Calculations on *CH3CH2C → *CH3CHC + *H over Ir(111) with harmonic transition-state theory on r²SCAN+rVV10//rev-vdW-DF2 (remark: the same calculation in rev-vdW-DF2 missed its lab check on barriers) yield a log10 of the forward rate constant in s⁻¹ (200 °C) of 6.4, a log10 of the forward rate constant in s⁻¹ (300 °C) of 7.5, a log10 of the forward rate constant in s⁻¹ (400 °C) of 8.3 and a log10 of the backward rate constant in s⁻¹ (300 °C, per site at unit coverages) of 6.4.

Calculations on the reaction AlH3I* → AlH2I* + H* on Cu(111) with harmonic transition-state theory on RPBE//rev-vdW-DF2 (remark: a bond is so stretched that an adsorbate may be little more than its pieces; the path may not begin at the reactant's pose; the saddle is mainly another motion than the bond's breaking) yield a log10 of the forward rate constant in s⁻¹ (200 °C) of 12.2, a log10 of the forward rate constant in s⁻¹ (300 °C) of 12.3 and a log10 of the forward rate constant in s⁻¹ (400 °C) of 12.3.

With harmonic transition-state theory on rev-vdW-DF2, we obtain for the elementary step MoO2Cl2* + SiCl3* → MoO2Cl* + SiCl4* on Si-terminated Mo3Si(110) (remark: this method missed its lab check on barriers) a log10 of the forward rate constant in s⁻¹ (200 °C, per site at unit coverages) of -2.6, a log10 of the forward rate constant in s⁻¹ (300 °C, per site at unit coverages) of 0.1, a log10 of the forward rate constant in s⁻¹ (400 °C, per site at unit coverages) of 2.0 and a log10 of the backward rate constant in s⁻¹ (300 °C, per site at unit coverages) of 8.7.

Calculations on the elementary step NH3* + O* → NH2* + OH* on Rh(211) with harmonic transition-state theory on rev-vdW-DF2 (remark: this method missed its lab check on barriers; a lower minimum lies just before the saddle) yield a log10 of the forward rate constant in s⁻¹ (200 °C, per site at unit coverages) of 4.7, a log10 of the forward rate constant in s⁻¹ (300 °C, per site at unit coverages) of 6.0 and a log10 of the forward rate constant in s⁻¹ (400 °C, per site at unit coverages) of 6.9.

With harmonic transition-state theory on RPBE//rev-vdW-DF2, we obtain for the reaction Al(dmap)(CH3)2* → Al(CH3)2* + dmap* on Al/Ni-terminated NiAl(110) (dmap: 1-dimethylamino-2-propoxide) (remark: DFT didn't follow the whole path; the reactant is unbound in this method, so this means little) a log10 of the forward rate constant in s⁻¹ (200 °C) of 2.8, a log10 of the forward rate constant in s⁻¹ (300 °C) of 4.8 and a log10 of the forward rate constant in s⁻¹ (400 °C) of 6.2.

Calculations on the reaction cyclo[CCHCHCHCH]* → cyclo[CCCHCHCH]* + H* on Si-terminated ZrSi2(021) (axes c < a < b) with harmonic transition-state theory on r²SCAN+rVV10//rev-vdW-DF2 (remark: the same calculation in rev-vdW-DF2 missed its lab check on barriers) yield a log10 of the forward rate constant in s⁻¹ (200 °C) of 6.4, a log10 of the forward rate constant in s⁻¹ (300 °C) of 7.7, a log10 of the forward rate constant in s⁻¹ (400 °C) of 8.5 and a log10 of the backward rate constant in s⁻¹ (300 °C, per site at unit coverages) of 2.5.

With harmonic transition-state theory on RPBE//rev-vdW-DF2, we obtain for the fragmentation of surface-bound Mo(NH3)F4 into surface-bound MoF4 and NH3 on the (001) face of beta-Mo2N terminated by molybdenum and nitrogen (remark: the barrier may be too low, as DFT didn't follow the whole path) a log10 of the forward rate constant in s⁻¹ (200 °C) of 1.9, a log10 of the forward rate constant in s⁻¹ (300 °C) of 3.7 and a log10 of the forward rate constant in s⁻¹ (400 °C) of 5.0.

Calculations on the reaction C2H2* → 2 CH* on Si-terminated tetragonal WSi2(112) with harmonic transition-state theory on RPBE//rev-vdW-DF2 (remark: the surface itself rearranges) yield a log10 of the forward rate constant in s⁻¹ (200 °C) of 3.0, a log10 of the forward rate constant in s⁻¹ (300 °C) of 4.8, a log10 of the forward rate constant in s⁻¹ (400 °C) of 6.1, a log10 of the backward rate constant in s⁻¹ (300 °C, per site at unit coverages) of -1.4 and a log10 of the reaction probability per collision from the gas (300 °C) of -0.1.

Calculations on the reaction Al(CH3CH(CH2)CH3)2* → Al(CH3CH(CH2)CH3)* + CH3CH(CH2)CH3* on Al-terminated Al3Ti(110) with harmonic transition-state theory on optB88-vdW//rev-vdW-DF2 (remark: the same calculation in rev-vdW-DF2 missed its lab check on barriers; no saddle was found on the path) yield a log10 of the forward rate constant in s⁻¹ (200 °C) of 12.4, a log10 of the forward rate constant in s⁻¹ (300 °C) of 12.5, a log10 of the forward rate constant in s⁻¹ (400 °C) of 12.6 and a log10 of the backward rate constant in s⁻¹ (300 °C, per site at unit coverages) of 12.4.

Calculations on SiCl2OCH(CH3)2* → CH3CH(CH3)O* + SiCl2* on the Si-terminated C49-TiSi2(021) surface (a < c < b) with harmonic transition-state theory on optB88-vdW//rev-vdW-DF2 (remark: the same calculation in rev-vdW-DF2 missed its lab check on barriers) yield a log10 of the forward rate constant in s⁻¹ (200 °C) of 7.5, a log10 of the forward rate constant in s⁻¹ (300 °C) of 8.5, a log10 of the forward rate constant in s⁻¹ (400 °C) of 9.3 and a log10 of the backward rate constant in s⁻¹ (300 °C, per site at unit coverages) of 5.2.

Calculations on the reaction Ru(cyclo[C(CH2CH3)CCHCHCH])(dmpd)* → Ru(dmpd)* + cyclo[C(CH2CH3)CCHCHCH]* on Ru(10-15) (dmpd: 2,4-dimethylpentadienyl) with harmonic transition-state theory on RPBE//rev-vdW-DF2 yield a log10 of the forward rate constant in s⁻¹ (200 °C) of 8.3, a log10 of the forward rate constant in s⁻¹ (300 °C) of 9.2, a log10 of the forward rate constant in s⁻¹ (400 °C) of 9.9 and a log10 of the backward rate constant in s⁻¹ (300 °C, per site at unit coverages) of 5.9.

With harmonic transition-state theory on optB88-vdW//rev-vdW-DF2, we obtain for the CH2NH* → CH2* + NH* reaction on silicon-terminated MnP-type RhSi(011) (axes b < a < c) (remark: the same calculation in rev-vdW-DF2 missed its lab check on barriers) a log10 of the forward rate constant in s⁻¹ (200 °C) of -1.2, a log10 of the forward rate constant in s⁻¹ (300 °C) of 1.5, a log10 of the forward rate constant in s⁻¹ (400 °C) of 3.3, a log10 of the backward rate constant in s⁻¹ (300 °C, per site at unit coverages) of 5.9 and a log10 of the reaction probability per collision from the gas (300 °C) of -4.1.

With harmonic transition-state theory on rev-vdW-DF2, we obtain for the reaction CCCCC* → CCC* + C2* on Al/Co-terminated CoAl(110) (remark: this method missed its lab check on barriers) a log10 of the forward rate constant in s⁻¹ (200 °C) of -1.5, a log10 of the forward rate constant in s⁻¹ (300 °C) of 1.1 and a log10 of the forward rate constant in s⁻¹ (400 °C) of 2.9.

Calculations on the surface step Si3H8* + I* ⟶ SiH3SiH2SiH2* + HI* on tetragonal MoSi2(112) terminated by Si with harmonic transition-state theory on rev-vdW-DF2 (remark: this method missed its lab check on barriers) yield a log10 of the forward rate constant in s⁻¹ (200 °C, per site at unit coverages) of 1.2, a log10 of the forward rate constant in s⁻¹ (300 °C, per site at unit coverages) of 3.1, a log10 of the forward rate constant in s⁻¹ (400 °C, per site at unit coverages) of 4.5 and a log10 of the backward rate constant in s⁻¹ (300 °C, per site at unit coverages) of 8.4.

Calculations on the reaction Al(N(CH3)2)F* → Al(N(CH3)2)* + F* on Al-terminated Al3Ta(110) with harmonic transition-state theory on optB88-vdW//rev-vdW-DF2 (remark: the same calculation in rev-vdW-DF2 missed its lab check on barriers) yield a log10 of the forward rate constant in s⁻¹ (200 °C) of 3.2, a log10 of the forward rate constant in s⁻¹ (300 °C) of 4.8, a log10 of the forward rate constant in s⁻¹ (400 °C) of 5.9 and a log10 of the backward rate constant in s⁻¹ (300 °C, per site at unit coverages) of 12.1.

Calculations on the reaction Mo((CH3)3CN)2* → Mo(CH3C(CH2)(CH3)N)((CH3)3CN)* + H* on Mo(321) with harmonic transition-state theory on RPBE//rev-vdW-DF2 yield a log10 of the forward rate constant in s⁻¹ (200 °C) of 8.8, a log10 of the forward rate constant in s⁻¹ (300 °C) of 9.5, a log10 of the forward rate constant in s⁻¹ (400 °C) of 10.0 and a log10 of the backward rate constant in s⁻¹ (300 °C, per site at unit coverages) of -0.2.